Calculated properties

We ran DFT-r2SCAN on a regular Si atom (as a self-trapping site) near the interface of SiO2 on Si(110) (a-SiO₂ side, 4.0 Å from interface 2, site with 4 O nearest neighbors) (remark: one site in one model; shallow levels aren't counted) and found that its stable defect charge state q from VBM to CBM of Si is 0.00 e.
We ran DFT-r2SCAN on an O vacancy near an interface of the Al-doped HfO₂/SiO₂ bilayer on Si(001) (0.5 Å into the amorphous SiO2 from interface 2, the first interface of SiO2 with HfO2) (remark: one site in one model; shallow levels aren't counted) and found that its stable defect charge state q from VBM to CBM of Si is 0.00 e.